First-principles data

1. reaction Ti(N(CH3)2)3(NH2)(Cp)* → Ti(N(CH3)2)3Cp(NH)* + H* on N/Ti-terminated TiN(100): r2SCAN+rVV10//rev-vdW-DF2 (remark: the same calculation in rev-vdW-DF2 missed its lab check) E_TS − E_IS, with the adsorbed reactant as initial state 1.08 eV
2. Au(111) whose terrace holds 0.9 Br atoms per nm², etch step *AuBr + *Br → AuBr2(g) (the Au is an adatom, and takes Br from the terrace), 1.16 nm² cell: r2SCAN+rVV10 (remark: not checked against measurements; a higher saddle may lie on the way; the open-shell product is less sure) overall energy barrier, desorption included (largest energy rise from any state to any later state) 3.06 eV
3. amorphous In-Ga-Zn-O (In:Ga:Zn = 1:4:1), O vacancy (charge +1; the missing O was bonded to 3 Ga; nearest metals Ga at 1.6 Å, Ga at 1.8 Å, Ga at 2.4 Å, Ga at 3.6 Å and Ga at 3.7 Å): HSE (remark: not checked against measurements; a learned potential made the glass) energy measured from the midpoint of the two neighbouring charge states' energies (never thermodynamically stable if positive) 0.88 eV
4. the gas-phase dissociative ionization e⁻ + SeO2F2 → SeOF2⁺ + O + 2 e⁻: r2SCAN-D4//ωB97X-D3(BJ) (remark: not checked against measurements) 0 K thermochemical limit for the reaction 14.01 eV
5. m-HfO2(-111) fluorinated to 18.3 F per nm², reaction HfBr* + 3 F* → Hf vacancy + HfF3Br(g) at a top Hf atom (originally bonded to already come out onto the surface, 6.3 Å from its site, and has 6 F), in a rebuilt form of the surface, 1.31 nm² cell: RPBE//r2SCAN+rVV10 (remark: not checked against measurements; the surface has many rebuilt forms, and lower ones may exist; the surface is metastable, as it has a lower form) energy cost of releasing the etch product from the surface into the gas phase 1.29 eV
6. gaseous Ta((CH3)3CN)(N(CH3)2)3, 10 Pa in 100 Pa of N2: unimolecular rate theory on ωB97M(2)//PBE0-D3(BJ) (remark: the same calculation in ωB97M-V missed its lab check on main-group rates) log10 of the total rate of unimolecular breakdown in one step, in s⁻¹, at 100 °C -12.9, log10 of the total rate of unimolecular breakdown in one step, in s⁻¹, at 200 °C -7.4, log10 of the total rate of unimolecular breakdown in one step, in s⁻¹, at 300 °C -3.7, log10 of the total rate of unimolecular breakdown in one step, in s⁻¹, at 400 °C -0.9, temperature where the summed rate of all one-step unimolecular decomposition channels equals 0.01 s⁻¹ 355 °C
7. ordered Hf0.5Zr0.5O2 [Pc], N_O-V_O pair, polar orthorhombic phase, Hf and Zr in alternate (001) planes, charge 0, spin 1/2, on the O site with 1 Hf and 2 Zr at a mean 2.11 Å and the O site with 2 Hf and 2 Zr at a mean 2.19 Å, about C1 symmetry, nucleus: O with 2 Hf at 2.04 to 2.13 Å and 1 Zr at 2.16 Å, 3.19 Å from the atom with the most spin: HSE isotropic hyperfine parameter a for ¹⁷O -12.6 MHz, anisotropic part b of the ¹⁷O hyperfine interaction (A∥ = a_iso + 2b) -3.88 MHz, ¹⁷O quadrupole coupling constant 1.39 MHz, asymmetry parameter of the electric-field-gradient (EFG) tensor 0.73, spin density integrated over the atom's Voronoi cell 0.048 electrons, N_s↑ − N_s↓ in the atom's PAW sphere 0.002 electrons
8. S adsorbed on clean NiAl(110), coverage 4.3 nm⁻², removal of one surface atom as Ni(g), 0.92 nm² cell: RPBE//r2SCAN+rVV10 (remark: not checked against measurements; an upper bound) energy required for removal at the least strongly held site found, any ligands being taken from the surface 4.93 eV
9. amorphous Al2O3 with 7.2 F per nm², C atom (bonded to H, 2 C and Co; one of 5 alike) of intact adsorbed CoCp(CO)2, coverage 0.90 per nm²: HSE06 ΔSCF on r2SCAN+rVV10 geometries (remark: not checked against measurements; one small patch, and a learned potential made the glass; the surface is metastable, as it has a lower form; a bond of the surface opens) core-level C 1s binding-energy shift (relative to C bonded to H, 2 C and Co in gaseous CoCp(CO)2) 0.11 eV
10. Si, Sn_Si-C_i pair, charge -1, spin 1/2, about Cs symmetry, nucleus: Si with 4 Si at 2.35 to 2.36 Å, 4.17 Å from the atom with the most spin: r2SCAN on HSE06 geometries (remark: probably depends on the cell's size; the isotropic part lacks core polarization) Fermi-contact hyperfine coupling a for silicon-29 -23.0 MHz, anisotropic ²⁹Si hyperfine constant b (A∥ = a + 2b) -0.26 MHz
11. the first transition state in the aqueous cleavage of the Si-N bond of Si(NH2)2(OH)-NHSiH3 (a cluster model of silicon nitride) by HF2⁻ with NH4⁺, 3 further explicit waters, etchant at 1 mol/L, its parts already together, associative path; at this point: Si-F forms: B3LYP-D4/C-PCM silicon–nitrogen separation along the bond to the leaving group 1.702 Å, magnitude of the imaginary frequency ν‡ 126 cm-1, silicon–fluorine separation along the forming bond 2.433 Å, forming bond–leaving group bond angle 81 deg
12. gaseous IrS2⁻, singlet, anion of: iridium disulfide: ωB97X-D3(BJ) Hirshfeld charge q(Ir) -0.26 e, charge on each sulfur atom by Hirshfeld partitioning -0.37 e